First-principles data

Crystal, Symmetry, Case, Method, Remark, Result
bixbyite In2O3, -, "complex of Mo replacing In and Al replacing In, charge +1, spin 1, on the In site with 6 O at a mean 2.18 Å and the In site with 6 O at a mean 2.19 Å, about C1 symmetry, nucleus: In with 6 O at 2.12 to 2.26 Å, 3.3 Å from the atom with the most spin", PBEsol on HSE06 geometries, not a gapped ground state in this method, C_Q(¹¹⁵In) 140 MHz; net spin within the atom's Voronoi cell 0.014 electrons
InGaZnO4, P2/m, "Li on Zn's site next to W on In's site, Ga and Zn ordered in rows, charge 0, spin 1, on the In site with 6 O at a mean 2.19 Å, about C1 symmetry, nucleus: In with 6 O at 2.14 to 2.24 Å, 3.35 Å from the atom with the most spin", HSE06, sensitive to the k-mesh, C_Q(¹¹⁵In) 158 MHz; quadrupole asymmetry parameter 0.67; net spin within the atom's Voronoi cell 0.017 electrons; atomic s spin population ρ_s (PAW sphere) 0.016 electrons; PAW-sphere p spin population of the atom 0.004 electrons; atomic d spin population ρ_d (PAW sphere) 0.001 electrons
monoclinic HfO2, P21/c, "In on Hf's site next to Nb on Hf's site, charge -1, spin 1/2, about C1 symmetry, nucleus: In with 7 O at 2.12 to 2.39 Å, part of the defect, 3.84 Å from the atom with the most spin", PBEsol on HSE06 geometries, -, C_Q(¹¹⁵In) -69.5 MHz; net spin within the atom's Voronoi cell 0.008 electrons
wurtzite GaN, -, "complex of In replacing Ga and Be replacing Ga, charge 0, spin 1/2, about C1 symmetry, nucleus: In with 4 N at 2.10 to 2.12 Å, part of the defect, 3.82 Å from the atom with the most spin", r²SCAN on HSE06 geometries, "the sign means little, as η is near 1", C_Q(¹¹⁵In) -60.3 MHz